Simulation summary

| Formula | Symmetry | Case | Theory | Remark | Result |
|---|---|---|---|---|---|
| orthorhombic Cd5Hg6Se4Te8Zn | Fmm2, orthorhombic | [100], [010] shear strain component = +1.2% | DFT (r2SCAN) | doubtful: the gap is so narrow that the bands may be crossed or inverted | theoretical smallest direct gap 0.093 eV |
| rhombohedral Ba2BiO6Sb | R-3, rhombohedral | - | hybrid DFT (HSE06) | - | theoretical smallest direct gap 3.977 eV; hole mass (harmonic mean over directions) 0.683 m_e |
| trigonal As4HgMg4Zn | P3m1, trigonal | - | TASK | - | theoretical smallest direct gap 1.065 eV |
| cubic BaPRb | F-43m, cubic | - | hybrid DFT (HSE06) | - | theoretical smallest direct gap 1.890 eV; median energy of the optical transitions 4.333 eV |
| Sn2GeS6 | P-3m1 | on the lattice of Sn2GeSe6 | r²SCAN+rVV10 | - | theoretical smallest direct gap 0.889 eV |
| orthorhombic ClISn | Pnma, orthorhombic | uniaxially strained by -0.5% along [010] | HSE06@PBE | - | theoretical smallest direct gap 3.130 eV |
| monoclinic LuO8ScTa2 | P2, monoclinic | +1.5% biaxial strain in (100), no Poisson relaxation | DFT (PBEsol) | - | theoretical smallest direct gap 3.989 eV |
| triclinic Br6CsGa | P1, triclinic | - | HSE06@PBE | - | theoretical smallest direct gap 3.498 eV |
| MgTiS3 | C2/c | on the lattice of MgSiS3 | DFT (PBEsol) | - | theoretical smallest direct gap 1.226 eV |
| tetragonal antimony oxybromide | P4/nmm, tetragonal | - | HSE06+D3 | - | theoretical smallest direct gap 3.110 eV; hole mass (harmonic mean over directions) 0.735 m_e |
| triclinic Ag4CdHgS4Se4Sn2 | P1, triclinic | at 1 gigapascals | hybrid DFT (HSE06) | - | theoretical smallest direct gap 0.912 eV |
| monoclinic C5H3Cl2HgI2N | C2/c, monoclinic | - | rVV10 | - | theoretical smallest direct gap 2.070 eV |